Calculations on a F-on-O substitution in CsCuO in Cmcm (12.5% F) with hybrid DFT (HSE06) (remark: doubtful) yield a theoretical widest gap near the Fermi level of 1.205 eV. Calculations on fcc calcium metal (110) in Fm-3m (9.8 Å film) with PBE+D3(BJ) yield a density of states within about 0.2 eV of the Fermi level of 1.369 states/eV per atom. Calculations on MnZnSe₂ (11-20) in P3m1 (4.0 Å film) with DFT (PBEsol) yield an ionization energy of 5.19 eV. With PBE+D3(BJ), we obtain for aluminium oxide (11-20) in R-3 (7.3 Å film) an ionization energy of 7.26 eV. Calculations on ordered Cd₀.₅Zn₀.₅Se (11-20) in R3m (4.2 Å film) with HSE06@PBE yield an electron affinity of 3.52 eV. Calculations on the (001) surface of rutile-type ZrO2 in P42/mnm (8.2 Å film) with rigid-ion Morse (force field) yield a surface energy of 3.00 J/m2. Experimentally, ZrO2 (monoclinic, P21/c) has a mean surface energy of 3.4 J/m² (surface enthalpy, anhydrous surface, averaged over facets, calorimetry on nanoparticles). Calculations on wurtzite zinc monoselenide (10-10) in P6₃mc (10.5 Å film) with DFT (PBEsol) (remark: doubtful: it includes the strain energy of another functional's geometry) yield a surface energy of 0.43 J/m2. Measurements on ZnSe (F-43m) find a surface energy of 0.6 J/m² ((110) face, fracture energy, fracture experiments). With SevenNet-0 (machine-learned potential), we obtain for zirconium(IV) silicate (100) in I-4m2 (3.8 Å film) a surface energy of 0.50 J/m2. Calculations on cubic boron antimonide (110) (7.4 Å film) with HSE03 yield an ionization energy of 5.08 eV. With DFT (PBEsol), we obtain for Na2CdCl4 in Pbam a volume of 23.0 Å³/atom. Calculations on CdZnGe₂O₆ in R3 with DFT (PBE) yield a mean electron mass of 0.19 m_e. With LDA (VWN), we obtain for hcp cobalt metal (0001) (6.0 Å film) a net moment of 1.72 μB/atom. With rigid-ion Morse (force field), we obtain for Ba₂ZrSnO₆ in P4/mmm a volume of 14.4 Å³/atom. With B3LYP, we obtain for Al₅InP₂As₃Sb in Cm (remark: doubtful: it includes the strain energy of another functional's geometry) an energy of mixing from In6P2As3Sb and Al6P2As3Sb in the Cm structure of 17.39 meV/atom. Calculations on a sheet of CdCl2-type cobalt dichloride (3 layers) with hybrid DFT (HSE06) (remark: doubtful: the differences between the cells may be largely numerical noise or rounding) yield an electron affinity of 3.97 eV. With r²SCAN+D4, we obtain for A-lanthanum(III) oxide a theoretical widest gap near the Fermi level of 4.251 eV and a theoretical gap between filled and empty levels of 4.251 eV. Measurements on it find a band gap of 5.4 eV.